Computed values

r2SCAN meta-GGA predicts that MnIr2Zn (space group Fm-3m) has a plasma frequency ω_p of 4.20 eV, a root-mean-square Fermi velocity of 4.17 ×10⁵ m/s and a ρλ of 12.4 ×10⁻¹⁶ Ω m². r2SCAN meta-GGA gives tetragonal Ca2CuGe4Pt3 (space group P-4m2, No. 115) an electric field gradient V_zz at Ca of 0.99 ×10²¹ V/m², an asymmetry parameter η of the Ca EFG tensor of 0.44, a magnitude of the Ca quadrupole coupling constant of 0.981 MHz, a position of the highest-frequency peak in the calcium NQR spectrum of 0.206 MHz, an electric field gradient V_zz at Cu of 1.31 ×10²¹ V/m² and an asymmetry parameter η of the Cu EFG tensor of 0.00. r2SCAN meta-GGA predicts that cubic FeMnSiV (space group F-43m, No. 216) has a number of 3p electrons per silicon atom in filled states of 3.1 and a mean energy of the filled silicon 3p states measured from the Fermi level of -4.70 eV. r2SCAN meta-GGA predicts that orthorhombic CaGaIr2Y (space group Imm2, No. 44) has an electronic density of states N(E_F) with SO coupling of 0.54 per eV per atom.